Computed values

formula; space group; system; functional; result
VCoPt14; #123; neutral Co-on-Pt antisite defect (site 1 of 5), 32-atom host supercell, chemical potentials taken from the elemental phases; DFT (r2SCAN); formation energy E_f -0.57 eV
LuScO3; Pnma; (100) surface, 11.3 Å film; DFT (r2SCAN); E_surf 1.50 J m⁻²
LiNi2Si; #225; -; r2SCAN+SOC; electronic DOS in a window of about ±0.4 eV centered on the Fermi energy 0.538 states/eV per atom
Sc8FeCu2; C2/m; -; DFT (r2SCAN); "lattice parameter along the a axis 15.69 Å; b lattice parameter 4.753 Å; cell parameter along the c axis 6.200 Å"
FeN2; #58; (010) slab, 11.4 Å thick; r2SCAN+rVV10; electronic DOS in a window of about ±0.2 eV centered on the Fermi energy 0.427 states/eV per atom
Cu2SnP2; P-3m1; (11-20) surface, 7.6 Å film; rev-vdW-DF2; electron work function 4.76 eV
In2TiF6; #12; -; hybrid DFT (HSE06); "calculated largest gap near EF 2.216 eV; calculated gap between the highest occupied and lowest unoccupied levels 2.216 eV"
VIr5; #65; (100) slab, 7.6 Å thick; DFT (PBEsol); electronic DOS in a window of about ±0.2 eV centered on the Fermi energy 1.129 states/eV per atom